PdNiSi2 [Pmn21], (100) surface, 10.2 Å film by PBE (remark: doubtful: it includes the strain energy of another functional's geometry) => surface energy 1.53 J/m²
TaMo$_3$S$_5$Se$_3$ [Pm, No. 6] by GFN1-xTB (tight binding) => bulk modulus 54 GPa
TiO$_2$(B) [C2/m, No. 12] by r²SCANh => calculated widest gap near the Fermi level 4.011 eV, calculated gap between filled and empty levels 4.011 eV [experimental value: band gap = 3.0 eV (TiO2 (B), n-type)]
reidite (ZrSiO4) [I41/a], (001) surface, 7.8 Å film by PBEsol => ionization potential 7.45 eV